We ran r2SCAN on a Ga atom (bonded to 4 O; 3.73 Å from the defect) at an O vacancy holding one H (charge +1; as H on metal; the missing O was bonded to 3 In and 1 Zn; nearest metals Zn at 1.8 Å, In at 2.2 Å, In at 2.3 Å, In at 2.5 Å and Zn at 3.0 Å) in InGaZnO₄ in the amorphous phase (remark: such values missed their lab check; a learned potential made the glass) and found that its ⁷¹Ga quadrupolar coupling constant C_Q is 11.7 MHz and its EFG asymmetry parameter η is 0.40.